Calculated properties

| Compound | Space group | Functional | Result |
|---|---|---|---|
| CsYO2 | No. 194 | the Bethe-Salpeter equation (on r²SCAN's bands) | total oscillator strength of the lowest bright exciton 0.65 per nm³; exciton singlet–triplet splitting 26.0 meV; oscillator strength f of the lowest-energy bright exciton, maximized over light polarization 1.9 per nm³; BSE-calculated electron–hole binding energy of the lowest-lying spin-singlet exciton 0.391 eV; energy separation from S1 to the first bright excitonic state 9 meV; offset above S1 of the lowest singlet exciton that is not optically dark 9 meV |
| antifluorite rubidium sulphide | No. 225 | the Bethe-Salpeter equation (on r²SCAN's bands) | total oscillator strength of the lowest bright exciton 2.70 per nm³; exciton singlet–triplet splitting 131.1 meV; oscillator strength f of the lowest-energy bright exciton, maximized over light polarization 2.7 per nm³; BSE-calculated electron–hole binding energy of the lowest-lying spin-singlet exciton 0.646 eV; energy separation from S1 to the first bright excitonic state 0.000 meV |
| BeP2O4F4 | C2/c | the Bethe-Salpeter equation (on r²SCAN's bands) | total oscillator strength of the lowest bright exciton 0.16 per nm³; exciton singlet–triplet splitting 368.9 meV; oscillator strength f of the lowest-energy bright exciton, maximized over light polarization 0.5 per nm³; BSE-calculated electron–hole binding energy of the lowest-lying spin-singlet exciton 1.969 eV; energy separation from S1 to the first bright excitonic state 10 meV; offset above S1 of the lowest singlet exciton that is not optically dark 10 meV |
| Ba2PbB6O12 | No. 167 | the Bethe-Salpeter equation (on r²SCAN's bands) | total oscillator strength of the lowest bright exciton 2.31 per nm³; exciton singlet–triplet splitting 679.0 meV; oscillator strength f of the lowest-energy bright exciton, maximized over light polarization 3.5 per nm³; BSE-calculated electron–hole binding energy of the lowest-lying spin-singlet exciton 1.119 eV; energy separation from S1 to the first bright excitonic state 0.000 meV; offset above S1 of the lowest singlet exciton that is not optically dark 0.000 meV |
| silver(I) nitrate | No. 160 | the Bethe-Salpeter equation (on r²SCAN's bands) | total oscillator strength of the lowest bright exciton 0.14 per nm³; exciton singlet–triplet splitting 326.0 meV; BSE-calculated electron–hole binding energy of the lowest-lying spin-singlet exciton 2.042 eV; energy separation from S1 to the first bright excitonic state 968 meV |
| BaSrZnWO6 | No. 216 | the Bethe-Salpeter equation (on r²SCAN's bands) | total oscillator strength of the lowest bright exciton 2.09 per nm³; exciton singlet–triplet splitting 351.6 meV; BSE-calculated electron–hole binding energy of the lowest-lying spin-singlet exciton 1.087 eV; energy separation from S1 to the first bright excitonic state 318 meV |
| CdHfCl6 | No. 163 | the Bethe-Salpeter equation (on r²SCAN's bands) | total oscillator strength of the lowest bright exciton 0.13 per nm³; exciton singlet–triplet splitting 292.5 meV; oscillator strength f of the lowest-energy bright exciton, maximized over light polarization 0.2 per nm³; BSE-calculated electron–hole binding energy of the lowest-lying spin-singlet exciton 1.342 eV; energy separation from S1 to the first bright excitonic state 4 meV |
| zinc(II) oxalate | No. 14 | the Bethe-Salpeter equation (on r²SCAN's bands) | total oscillator strength of the lowest bright exciton 0.13 per nm³; exciton singlet–triplet splitting 292.0 meV; oscillator strength f of the lowest-energy bright exciton, maximized over light polarization 0.4 per nm³; BSE-calculated electron–hole binding energy of the lowest-lying spin-singlet exciton 1.802 eV; energy separation from S1 to the first bright excitonic state 334 meV; offset above S1 of the lowest singlet exciton that is not optically dark 0.000 meV |
| RbYO2 | No. 166 | the Bethe-Salpeter equation (on r²SCAN's bands) | total oscillator strength of the lowest bright exciton 1.09 per nm³; exciton singlet–triplet splitting 93.0 meV; oscillator strength f of the lowest-energy bright exciton, maximized over light polarization 1.6 per nm³; BSE-calculated electron–hole binding energy of the lowest-lying spin-singlet exciton 0.614 eV; energy separation from S1 to the first bright excitonic state 0.000 meV |
| ZnSb2F8 | No. 12 | the Bethe-Salpeter equation (on r²SCAN's bands) | total oscillator strength of the lowest bright exciton 3.50 per nm³; exciton singlet–triplet splitting 876.3 meV; oscillator strength f of the lowest-energy bright exciton, maximized over light polarization 10.5 per nm³; BSE-calculated electron–hole binding energy of the lowest-lying spin-singlet exciton 1.233 eV; energy separation from S1 to the first bright excitonic state 243 meV; offset above S1 of the lowest singlet exciton that is not optically dark 243 meV |
| CaSn2F6 | P-1 | the Bethe-Salpeter equation (on r²SCAN's bands) | total oscillator strength of the lowest bright exciton 1.40 per nm³; exciton singlet–triplet splitting 730.1 meV; oscillator strength f of the lowest-energy bright exciton, maximized over light polarization 4.2 per nm³; BSE-calculated electron–hole binding energy of the lowest-lying spin-singlet exciton 0.937 eV; energy separation from S1 to the first bright excitonic state 358 meV |
| CaGa2As2O7 | No. 155 | the Bethe-Salpeter equation (on r²SCAN's bands) | total oscillator strength of the lowest bright exciton 4.76 per nm³; exciton singlet–triplet splitting 758.4 meV; oscillator strength f of the lowest-energy bright exciton, maximized over light polarization 7.1 per nm³; BSE-calculated electron–hole binding energy of the lowest-lying spin-singlet exciton 1.250 eV; energy separation from S1 to the first bright excitonic state 0.000 meV; offset above S1 of the lowest singlet exciton that is not optically dark 0.000 meV |
| Tl3(SO4)F | No. 215 | the Bethe-Salpeter equation (on r²SCAN's bands) | total oscillator strength of the lowest bright exciton 6.59 per nm³; oscillator strength f of the lowest-energy bright exciton, maximized over light polarization 6.6 per nm³; BSE-calculated electron–hole binding energy of the lowest-lying spin-singlet exciton 0.509 eV; energy separation from S1 to the first bright excitonic state 99 meV |
| chromium(VI) fluoride | No. 148 | the Bethe-Salpeter equation (on r²SCAN's bands) | total oscillator strength of the lowest bright exciton 0.11 per nm³; exciton singlet–triplet splitting 596.7 meV; BSE-calculated electron–hole binding energy of the lowest-lying spin-singlet exciton 3.037 eV; energy separation from S1 to the first bright excitonic state 689 meV |
| WOBr2Cl2 | C2/m | the Bethe-Salpeter equation (on r²SCAN's bands) | total oscillator strength of the lowest bright exciton 0.28 per nm³; exciton singlet–triplet splitting 427.4 meV; oscillator strength f of the lowest-energy bright exciton, maximized over light polarization 0.8 per nm³; BSE-calculated electron–hole binding energy of the lowest-lying spin-singlet exciton 0.544 eV; energy separation from S1 to the first bright excitonic state 116 meV |
| CsNaTiO3 | No. 63 | the Bethe-Salpeter equation (on r²SCAN's bands) | total oscillator strength of the lowest bright exciton 0.19 per nm³; exciton singlet–triplet splitting 41.3 meV; oscillator strength f of the lowest-energy bright exciton, maximized over light polarization 0.6 per nm³; BSE-calculated electron–hole binding energy of the lowest-lying spin-singlet exciton 1.599 eV; energy separation from S1 to the first bright excitonic state 219 meV; offset above S1 of the lowest singlet exciton that is not optically dark 0.000 meV |
| Hg2SeO2F2 | No. 13 | the Bethe-Salpeter equation (on r²SCAN's bands) | total oscillator strength of the lowest bright exciton 0.62 per nm³; exciton singlet–triplet splitting 604.0 meV; oscillator strength f of the lowest-energy bright exciton, maximized over light polarization 1.9 per nm³; BSE-calculated electron–hole binding energy of the lowest-lying spin-singlet exciton 0.779 eV; energy separation from S1 to the first bright excitonic state 163 meV; offset above S1 of the lowest singlet exciton that is not optically dark 0.000 meV |
| SrCaI2Br2 | C2/m | the Bethe-Salpeter equation (on r²SCAN's bands) | total oscillator strength of the lowest bright exciton 0.36 per nm³; exciton singlet–triplet splitting 160.3 meV; oscillator strength f of the lowest-energy bright exciton, maximized over light polarization 1.1 per nm³; BSE-calculated electron–hole binding energy of the lowest-lying spin-singlet exciton 0.938 eV; energy separation from S1 to the first bright excitonic state 0.000 meV |
| stibioclaudetite (SbAsO3) | P21/c | the Bethe-Salpeter equation (on r²SCAN's bands) | total oscillator strength of the lowest bright exciton 0.91 per nm³; exciton singlet–triplet splitting 457.9 meV; oscillator strength f of the lowest-energy bright exciton, maximized over light polarization 2.7 per nm³; BSE-calculated electron–hole binding energy of the lowest-lying spin-singlet exciton 0.465 eV; energy separation from S1 to the first bright excitonic state 81 meV |
| Li3Ca2SbO6 | No. 12 | the Bethe-Salpeter equation (on r²SCAN's bands) | total oscillator strength of the lowest bright exciton 0.92 per nm³; exciton singlet–triplet splitting 208.2 meV; oscillator strength f of the lowest-energy bright exciton, maximized over light polarization 2.8 per nm³; BSE-calculated electron–hole binding energy of the lowest-lying spin-singlet exciton 0.732 eV; energy separation from S1 to the first bright excitonic state 306 meV |